compound; space group; case; theory; result
Ti2ZrN3; Immm; biaxial ε∥ = -0.5%, (001) plane; DFT-r2SCAN; "density of electronic states g(E) within roughly 0.2 eV on either side of the Fermi level 0.410 states/eV per atom; strain energy 0.985 meV per atom; direction-averaged in-plane stress σip (positive for tension) -2.807 GPa"
Nb2SrBaO6; Fm-3m; -; vdW-DF-cx; "density of electronic states g(E) within roughly 0.2 eV on either side of the Fermi level 0.251 states/eV per atom; G_VRH 97.19 GPa; VRH Young's modulus 248.3 GPa; C11 365.9 GPa; C12 95.55 GPa; C44 77.75 GPa"